{"compound": "4H-SiC (P63mc) with O on 1.56% of the C sites (7.6×10²⁰ cm⁻³)", "system": "periodic array of neutral dopants, site beside 4 Si (quasi-cubic), at the undoped r2SCAN lattice, site symmetry m, no spin-orbit coupling", "method": "LAK on r²SCAN geometries", "remark": "not checked against measurements; another form is close in energy, and other methods may prefer it; one dopant per cell can't show mixed charge states", "number of free carriers per dopant in the host's bands": 0.00}
{"compound": "α-Ga2O3 (R-3c) with Al on 1.56% of the Ga sites (6.5×10²⁰ cm⁻³)", "system": "periodic array of neutral dopants, at the undoped r2SCAN lattice, no spin-orbit coupling", "method": "LAK on r²SCAN geometries", "remark": "not checked against measurements", "number of free carriers per dopant in the host's bands": 0.00}